DFT results

[r2SCAN meta-GGA] SrPt2Zn3 (space group C2/m): closest interatomic contact involving platinum = 2.492 Å
[DFT (PBEsol)] PtCoAl (space group C2/m): closest interatomic contact involving platinum = 2.537 Å
[DFT (PBEsol)] Fe3Pt (space group P2/m): closest interatomic contact involving platinum = 2.538 Å